Calculations on PbAu3Ca4 in P4/mmm (partner: GaN(10-10)) with r2SCAN+rVV10 with HSE06's edges yield an n-type Schottky barrier height on GaN(10−10) (r2SCAN+rVV10 with HSE06 band edges) of 1.39 eV and a Schottky barrier EF − EV at the junction with GaN(10−10) (r2SCAN+rVV10, HSE06-corrected band edges) of 1.86 eV. Calculations on the KMgF3 (110)/LaGaO3 (001) heterointerface, coincidence cell 2 with r2SCAN+rVV10 with HSE06 band edges yield an Ev(KMgF3) - Ev(LaGaO3) of -3.24 eV and an Ec(KMgF3) - Ec(LaGaO3) of 1.06 eV. With HSEsol, we obtain for Tl2Ge2O7 in P21/c a calculated band gap Eg of 2.16 eV. Calculations on a film of Pt3Os on SiO2 with r2SCAN with HSE06 band edges (remark: a learned potential made the glass; doubtful) yield a hole injection barrier of 4.23 eV. Calculations on the CaSi/SiGe (110) interface with r2SCAN with HSE06 band edges yield an electron injection barrier of 0.766 eV and a hole injection barrier of 0.268 eV. With r2SCAN+rVV10 with HSE06 band edges, we obtain for P4/nmm BiOF(001) on Pmc21 InGaN2(010) [wurtzite (10-10)] an Ev(BiOF) - Ev(InGaN2) of -1.99 eV and an Ec(BiOF) - Ec(InGaN2) of 0.620 eV. With r2SCAN+rVV10 with HSE06 band edges, we obtain for the NaI (110)/P (010) heterointerface, coincidence cell 2 an Ev(NaI) - Ev(P) of -1.23 eV and an Ec(NaI) - Ec(P) of 2.85 eV. With r²SCAN, we obtain for LiSi2N3 in P61 a cell volume per atom of 9.5 Å3/atom. Calculations on the Ru (0001)–N-terminated MoN (11−20) (δ-MoN structure) interface with r2SCAN+rVV10 yield an interface separation energy of 3.29 J m-2, an effective work of adhesion min(W_sep, 2γ_metal) of 3.29 J m-2, a wetting angle θ of 89.1 degrees and an interfacial distance of 0.862 Å. Calculations on LaSBr (lanthanum sulfobromide) in Pnma with r2SCAN+rVV10 yield a cell volume per atom of 26.2 Å3/atom. With r2SCAN+rVV10 with HSE06 band edges, we obtain for the MgO (100)/Sr4As2O (001) heterointerface an Ev(MgO) - Ev(Sr4As2O) of -3.03 eV and an Ec(MgO) - Ec(Sr4As2O) of 1.91 eV. Calculations on the NaTlO2 (10-14)/trigonal SiO2 (10-11) interface, coincidence cell 2 with r2SCAN+rVV10 yield a minimum interfacial distance of 1.63 Å. Calculations on the Ti2O (10-10)/BaSnO3 (100) interface with r2SCAN+rVV10 (remark: this method failed a lab check: work of separation) yield a work of separation per unit area of 4.00 J m-2. With r²SCAN, we obtain for MAX-phase AlTi2N a magnetization M of 0.00 μ_B/atom. With r2SCAN+rVV10, we obtain for P-6m2 WC(11-20) on P63/mmc Ti(0001) a work of separation per unit area of 6.19 J m-2, a minimum interfacial distance of 2.24 Å and a work function difference (WC minus Ti) of 0.0423 eV. Calculations on ZnCdOS in Pca21 with derived from HSE06 and from an estimate of the branch point (r2SCAN) yield a shifted charge neutrality level (CNL) relative to the CBM of -0.10 eV.